With r²SCAN+rVV10//rev-vdW-DF2, we obtain for Si3H8* + F* → SiH3SiH2SiH2* + HF* on Si-terminated tetragonal WSi2(112) (remark: not checked against measurements) a reaction energy (each species adsorbed separately) of 0.86 eV. Calculations on the reaction Ru(EtCp)2 → C14H17Ru* + H* (by C-H scission, on the surface's metal atoms; Ru(EtCp)2 = bis(ethylcyclopentadienyl)ruthenium) at a full inhibitor layer of butylamine (bound by BuNH2 → C4H10N* + ½ H2; 5.6 per nm²) on TiN(100) (clean surface) (1.78 nm² of surface per supercell) with optB88-vdW//r²SCAN+rVV10 (remark: not checked against measurements; a higher saddle may lie on the way; from a constrained structure, not a true saddle; its electronic state is in doubt; other bonds change too) yield an activation barrier (from the adsorbed state) of 2.99 eV. Calculations on solid In(C4H10NO)(Me)2 (C4H10NO has SMILES CNCCC[O-]) (molecular crystal, space group P21, 2 formula units per primitive cell, hypothetical packing copied from the Ga analogue) with r²SCAN+rVV10//rev-vdW-DF2 (remark: the same calculation in rev-vdW-DF2 missed its lab check on differences between like compounds; the real compound may be bridged, and far less volatile) yield a static sublimation energy (no vibrations) of 127.7 kJ/mol and a sublimation enthalpy at 298 K of 121.4 kJ/mol. Calculations on O_i in trigonal Ni2Al3 (P-3m1, No. 164) (in 1 bar H2O + 1 bar H2, provided no compound precipitates) with RPBE on rescaled r²SCAN geometries (remark: not checked against measurements) yield a log10 of the solubility in O atoms per host atom (100 °C) of -3.3, a log10 of the solubility in O atoms per host atom (400 °C) of -2.5 and a log10 of the solubility in O atoms per host atom (800 °C) of -2.0. With harmonic transition-state theory on r²SCAN+rVV10//rev-vdW-DF2, we obtain for the reaction CHOH* → COH* + H* on Ru(10-15) (remark: the same calculation in rev-vdW-DF2 missed its lab check on barriers) a log10 of the forward rate constant in s⁻¹ (200 °C) of 10.6, a log10 of the forward rate constant in s⁻¹ (300 °C) of 11.1, a log10 of the forward rate constant in s⁻¹ (400 °C) of 11.4 and a log10 of the backward rate constant in s⁻¹ (300 °C, per site at unit coverages) of 4.1. With RPBE//rev-vdW-DF2, we obtain for the reaction SiHI* → SiI* + H* on Si-terminated C49-TiSi2(021) (axes a < c < b) (remark: not checked against measurements) a reaction energy (each species adsorbed separately) of -0.46 eV. Calculations on a Ga atom (bonded to 4 O; 3.00 Å from the defect) at an O vacancy holding one H (charge +1; as H on metal; the missing O was bonded to 1 In, 1 Ga and 2 Zn; nearest metals Zn at 1.7 Å, Zn at 1.8 Å, Ga at 2.1 Å, In at 3.0 Å and Zn at 3.2 Å) in melt-quenched amorphous InGaZnO4 (quench rate 3 K/ps) with r²SCAN (remark: not checked against measurements; a learned potential made the glass; includes a lasting rearrangement of the glass; without the cell's charged background, about 0.2 eV higher per unit of positive charge; with the core hole its sign may differ) yield an initial-state Ga 1s binding-energy shift (relative to its element's mean in the defect-free film) of -0.25 eV and an initial-state Ga 1s binding-energy shift (relative to the same atom without the defect) of -0.06 eV. With r²SCAN molecular dynamics, we obtain for one impact of a neutral 35 eV Ar atom on uncovered Cu(111) substrate (normally incident, aimed 0.71 Å from one top-layer Cu atom and 1.90 Å from another, substrate temperature 0 K, depths relative to the highest substrate atom, negative above it) (remark: one trajectory, not a mean) a kinetic energy of the projectile (at 29.8 fs) of 8.32 eV, a kinetic energy of the projectile (at 43 fs) of 3.63 eV, a kinetic energy of the projectile (at 69 fs) of 5.60 eV, a kinetic energy of the projectile (at 81.4 fs) of 5.81 eV, a kinetic energy of the projectile (at 93.6 fs) of 5.86 eV and a kinetic energy of the projectile (at 118 fs) of 5.86 eV. With r²SCAN-D4/SMD//B3LYP-D4, we obtain for the reaction producing InBr(OH)2(H2O) plus In(OH)3(H2O) from In(OH)2(OIn(OH)2(H2O))(H2O) and HBr in aqueous medium (non-ionized species at 1 mol·L⁻¹ in pure water, solvent not modeled explicitly) (remark: checked against only a few measurements) a Gibbs energy of reaction at 25 °C of -66.1 kJ/mol. Calculations on CCN on Al-terminated Al3Ti(110) with rev-vdW-DF2 (remark: this method missed its lab check) yield a formation energy (against CH4(g), NH3(g) and H2(g)) of 2.89 eV. With LAK on r²SCAN geometries, we obtain for an O atom (bonded to 4 In at 2.16 to 2.32 Å) in amorphous ternary oxide containing indium and gallium in a mole ratio of 1 to 1 (melt-quench model no. 4, without defects) (remark: such values missed their lab check; a learned potential made the glass) a quadrupole coupling C_Q of ¹⁷O of -1.86 MHz. Calculations on the gas-phase dissociation SeH(iPr) → SeH + iPr with ωB97M-V//ωB97X-D3(BJ) (remark: not checked against measurements) yield a bond dissociation energy at 0 K of 2.52 eV. With PBEsol, we obtain for the band of the bend of SiH bonded to three Si (mixed with the twist of SiH2 bonded to C and Si; 5 modes per cell) at the reacting site before the step SiH2CH3* → SiH* + CH4(g) (at two bonded surface atoms (Si-SiH2CH3 and Si-H)) on otherwise hydrogen-covered silicon (110) face (computational cell 1.3 nm² in area) (remark: not checked against measurements) an infrared intensity (per cell, field normal to the surface) of 1.9 km/mol. With r²SCAN, we obtain for Si3Ge:As (P-4m2, [As] = 7.5×10²⁰ cm⁻³, 2.08% of Si sites) (ordered alloy, periodic array of neutral dopants, site beside 2 Si and 2 Ge, at the undoped r2SCAN lattice, site symmetry mm2, no spin-orbit coupling) (remark: the same calculation in HSE06 missed its lab check; another form is close in energy, and other methods may prefer it) an optical effective mass (undoped host with as many electrons in rigid bands) of 0.444 m_e and a unscreened plasma energy (undoped host with as many electrons in rigid bands) of 1.53 eV. Calculations on Pt_i in beta-Si3N4 (P63/m, No. 176) (charge -1, spin 1/2, about C3h symmetry, nucleus: Si with 4 N at 1.76 to 1.78 Å, 2.58 Å from the atom with the most spin, mean of 3 alike) with DD-PBE0 on HSE06 geometries (remark: this charge is never the stable one; the isotropic part lacks core polarization) yield an isotropic ²⁹Si hyperfine coupling a of 6.33 MHz and an axial ²⁹Si hyperfine coupling b (A∥ = a + 2b) of -2.79 MHz. With r²SCAN on r²SCAN+rVV10 geometries, we obtain for reacted acetic acid (turned into C3H7O2 (with CH3 from the slab, on Si)) on amorphous SiO2 with 2.1 OSiMe3 and 2.1 OH per nm² (coverage 0.69 per nm²) (remark: one small patch, and a learned potential made the glass; the surface is metastable, as it has a lower form; other products may be lower) a shift of the vacuum level by the adsorbate (relative to the adsorbate-free surface) of 0.14 eV. With RPBE//r²SCAN+rVV10, we obtain for the ligand transfer O* + CCl4 → O-CCl3* + Cl*, which hands Cl to a top In atom (originally bonded to 5 O) on pristine bixbyite In2O3(111) surface (periodic surface cell, 1.78 nm² in area) (remark: not checked against measurements; a lower path may exist; the ligand ends on another atom) an activation barrier (from the adsorbed state) of 0.47 eV, a transition-state energy (relative to the separated reactants) of 0.75 eV, a reverse barrier of 2.17 eV and an overall barrier (largest rise from any state to a later one) of 0.75 eV. With optB88-vdW//rev-vdW-DF2, we obtain for the reaction 2 Ni(Me-amd)2(g) + SiH4(g) → Ni2Si(s) + 2 HMe-amd(g) + 2 CH3NCCH2(g) + 2 CH2NH(g) + 2 H2(g) (HMe-amd: N,N'-dimethylacetamidine, Me-amd: N,N'-dimethylacetamidinate) (remark: this method missed its lab check, putting depositions too far uphill) an electronic reaction energy of 1.71 eV, a reaction free energy with each gas at 1 bar (200 °C) of -2.27 eV, a reaction free energy with each gas at 1 bar (300 °C) of -3.03 eV and a reaction free energy with each gas at 1 bar (400 °C) of -3.78 eV. With r²SCAN+rVV10//rev-vdW-DF2, we obtain for SiF2* dissociation to SiF* + F* at the (110) surface of tungsten (remark: the same calculation in rev-vdW-DF2 missed its lab check) an activation barrier from the adsorbed reactant of 0.20 eV and an energy of the transition state relative to the gas-phase reactant of -2.85 eV. With r²SCAN+rVV10, we obtain for scandium-doped wurtzite GaN (33.3% of cation sites) ((0001) film, equibiaxial strain +2%, one SQS realization, cell contents Ga32Sc16N48) (remark: this method missed its lab check) an optical permittivity perpendicular to c of 5.86 and an optical permittivity along c of 6.01. Calculations on the Ruddlesden-Popper form of Sr4Ti3O10 (I4/mmm phase, (001) film, biaxial strain of +0.5%) with r²SCAN+rVV10 (remark: not checked against measurements) yield a strain energy relative to the stress-free cell of 11.3 meV per formula unit and a mean in-plane stress (positive if tensile) of 1.7 GPa. With ωB97X-D3(BJ), we obtain for the bimolecular gas-phase addition step HCHO + MoO2Cl2 → Mo(HCOO)(OH)Cl2 a reaction entropy at 298 K and 1 bar of -140.2 J/(mol K) and a zero-point contribution to the reaction enthalpy of 10.9 kJ/mol. Calculations on an In atom (bonded to 5 O; to 6 O without the defect; 3.20 Å from the defect) at interstitial H (charge -1; as a hydroxyl; nearest metals Zn at 2.6 Å, In at 2.8 Å, In at 2.9 Å, In at 3.1 Å and In at 3.1 Å) in a-In–Ga–Zn–O with cation ratio In:Ga:Zn = 5:1:3 with LAK on r²SCAN geometries (remark: such values missed their lab check, which had only other elements; a learned potential made the glass; metals trap two of the electrons, and in HSE06 such forms are almost never as stable as charge +1; includes a lasting rearrangement of the glass) yield a quadrupole coupling C_Q of ¹¹⁵In of -324 MHz. Calculations on the decomposition of surface-bound MoF6 to surface-bound MoF5 and F on Mo(110) with 10.7 coadsorbed Si atoms per nm² (slab area 1.12 × 10⁻¹⁴ cm² per cell) with r²SCAN+rVV10//rev-vdW-DF2 (remark: the same calculation in rev-vdW-DF2 missed its lab check on clean surfaces' barriers; the surface itself rearranges; only an estimate, as no saddle converged; further bonds break past the saddle) yield an activation barrier from the adsorbed reactant of 0.11 eV and an energy of the transition state relative to the gas-phase reactant of -2.66 eV.